Calculated properties

At the r2SCAN+rVV10 shifted to the HSE06 gap level, SrPuH2Cl8 in C2/m shows a refractive index at 589 nm (along b) of 1.69, a refractive index at 589 nm (at 22° from a) of 1.74 and a refractive index at 589 nm (at 25° from c) of 1.84. According to r2SCAN shifted to the HSE06 gap, monoclinic Na$_2$InCrSe$_4$ in P2/m, no. 10 has a refractive index at 589 nm (nearly perpendicular to the ab plane) of 2.92, a refractive index at 589 nm (at 3° from a) of 3.31 and a refractive index at 589 nm (along b) of 3.39. According to r2SCAN shifted to the HSE06 gap, orthorhombic Tl$_2$MnAs$_2$S$_5$ in Cmce, no. 64 has a refractive index at 589 nm (along a) of 3.02, a refractive index at 589 nm (along b) of 2.86 and a refractive index at 589 nm (along c) of 2.83. According to r2SCAN+rVV10 shifted to the HSE06 gap, RbK5O3 in C2/m has a refractive index at 589 nm (at 47° from a) of 1.83, a refractive index at 589 nm (along b) of 2.05 and a refractive index at 589 nm (at 27° from c) of 2.06.